| Compound | Space group | Case | Functional | Calculated bandgap energy [eV] |
|---|---|---|---|---|
| Sn4Bi2P | R-3m | - | PBEsol | 0.00 |
| Y4RuCu2Zn | R-3m | (11-20) facet, t_film = 7.3 Å | HSE06 | 0.00 |
| ZrCoGe | P4/nmm | (100) facet, t_film = 7.6 Å | MS0 | 0.00 |
| SrGaN | P4/nmm | (100) facet, t_film = 13.2 Å | HSE06 | 0.00 |
| Ag2Cu3 | R-3m | (10-11) facet, t_film = 4.7 Å | HSE06 | 0.00 |
| MgZn5STe5 | Pm | - | PBEsol | 0.98 |
| CoAsO4 | Imma | (110) facet, t_film = 4.0 Å | HSE06 | 3.40 |
| HfSbSe4 | C2/m | two-dimensional (2D) nanosheet, 4 ML | HSE06+D3(BJ) | 0.00 |
| HfZrS3 | C2/m | - | MS-PBEl | 0.00 |
| KSrRhH6 | F-43m | - | PBEsol | 2.93 |
| CoAsTe | P213 | (001) facet, t_film = 8.9 Å | SCAN+rVV10 | 0.27 |
| ordered PbSe0.8Te0.2 | I4/mmm | (110) facet, t_film = 12.4 Å | HSE06 | 1.29 |
| BaAl2Te4 | P4/nbm | (101) facet, t_film = 7.8 Å | N12 | 1.97 |
| Pt5Sn | C2/m | (100) facet, t_film = 8.3 Å | HISS | 0.00 |
| TiV2C2 | Immm | (010) facet, t_film = 4.0 Å | HSE06 | 0.00 |
| Ga2BN2P | Imm2 | - | LDA | 1.29 |
| BaCuSF | - | (100) film, about 8 Å thick, with Cl for the outermost F | HSE06 | 2.75 |
| ordered AlSb0.5P0.5 | P-4m2 | - | GW (G₀W₀@r2SCAN) | 1.46 |
| MgRuNiGa | F-43m | (110) facet, t_film = 4.2 Å | HSE06 | 0.00 |
| Fe2Pt3 | Fdd2 | (010) facet, t_film = 12.9 Å | HSE06 | 0.00 |
| ordered Cs0.5Na0.5Li2Bi | P3m1 | - | B1WC | 0.57 |
| Ti3NiAg2Al15 | Cm | - | r²SCAN | 0.00 |
| ZrTi2Te6 | P-31m | sheet, 1 layer | r2SCAN+rVV10 | 0.00 |
| WNi8 | I4/mmm | (001) facet, t_film = 3.5 Å | r²SCAN | 0.00 |